Calculated properties

DFT-r2SCAN run on an O vacancy near the interface of SiO2 on the polar faces of 4H-SiC (model 3), 0.8 Å into the amorphous SiO2 from interface 1, the Si face, (0001), of 4H-SiC against SiO2, at a site bonded to 2 Si (remark: one site in one model; the carrier is trapped on other atoms nearby; the same calculation in HSE06 missed its lab check) finished: effective correlation energy U (negative for negative-U behavior), charge state 0 = 4.38 eV
r2SCAN+rVV10 run on Y₂O₃ glass, one H2 molecule, lowest-energy interstitial site of one cell, centre 2.44 Å from the nearest pristine host atom, shortest contact with the host H···O 2.27 Å, static configuration (remark: a learned potential made the glass; for the intact gas, which may also react with the glass) finished: molecular Bader charge = -0.05 e, length of the intramolecular bond (r_intra) = 0.756 Å, maximum atomic displacement of the glass = 0.17 Å, deformation energy of the glass = 0.03 eV
HSE06 on r2SCAN geometries run on non-crystalline In-Zn oxide of metal composition In:Zn = 5:1, O atom (neighbours In at 2.08 Å (which has 4 O), In at 2.22 Å (6 O), In at 2.35 Å (6 O), In at 2.35 Å (6 O); 3.2 Å from the defect) at an O vacancy holding one H (charge 0; as H on metal; the missing O was bonded to 3 In; nearest metals In at 2.1 Å, In at 2.1 Å, In at 2.2 Å, In at 3.1 Å and Zn at 3.5 Å) (remark: not checked against measurements; a learned potential made the glass; the structure isn't a minimum in HSE06; it may ionize in a larger cell; this form is never the stable one in HSE06) finished: isotropic component of the ¹⁷O hyperfine tensor = -42.9 MHz, principal ¹⁷O hyperfine coupling constant of smallest magnitude = -30.6 MHz, intermediate-magnitude principal value of the ¹⁷O hyperfine tensor = -30.7 MHz, ¹⁷O hyperfine coupling Azz (largest-magnitude principal value) = -67.5 MHz
r2SCAN+rVV10 run on α-cristobalite SiO2(101) with 4.9 single silanols per nm², Zn atom (in CH3O3Zn; bonded to 2 O, and to 2 O of the surface) of the adsorbed product of the step O-ZnMe* + O3 → O-Zn(OOOMe)* (earlier: ZnMe2 binds at O-H and loses Me as CH4), coverage 0.61 per nm² (remark: the product may have lower forms) finished: shortest Zn–O bond length = 1.90 Å, longest Zn–O bond length = 2.24 Å, d_min(Zn_ads–O_surf) = 1.80 Å, length of the longest bond from zinc to surface oxygen = 2.18 Å, vertical position with respect to the top non-H surface atom prior to adsorption = 0.5 Å
r2SCAN on HSE06 geometries run on β-Ga2O3 (C2/m), Cl on O's site next to Fe on Ga's site, charge +1, spin 5/2, on the O site with 3 Ga at a mean 1.91 Å and the Ga site with 6 O at a mean 2.00 Å, about C1 symmetry, nucleus: Fe with 5 O at 1.93 to 2.13 Å and 1 Cl at 2.40 Å, part of the defect and with the most spin finished: N↑ − N↓ in the atom's Voronoi cell = 4.160 electrons
PBEsol at r2SCAN's lattice run on 4H-SiC, Ga_Si-Mg_Si associate, 4H polytype, charge 0, Cs symmetry, local vibrational mode: the 2nd highest of 3, mostly of atoms other than the defect's Mg, in a phonon gap (remark: its lab check passed, but had no case like this) finished: ν_harm = 640 cm^-1
harmonic transition-state theory on RPBE//rev-vdW-DF2 run on transfer of one hydrogen atom from SiH₃Cl* to the surface, leaving SiH₂Cl*, on Cl-modified NiSi(111) (Ni/Si-terminated, 6.9 preadsorbed Cl/nm²), cell cross-section 1.16 nm^2 (remark: the reactant is unbound in this method, so this means little) finished: log10 k_fwd (s⁻¹) at 200 °C = -0.9, log10 k_fwd (s⁻¹) at 300 °C = 1.2, log10 k_fwd (s⁻¹) at 400 °C = 2.7
DFT-r2SCAN run on monoclinic HfO2 (P21/c), Y on Hf's site next to a vacancy of O, in its lowest form at each charge (remark: not checked against measurements) finished: relaxation volume ΔV_rel of the 0 charge state = 4.7 Å^3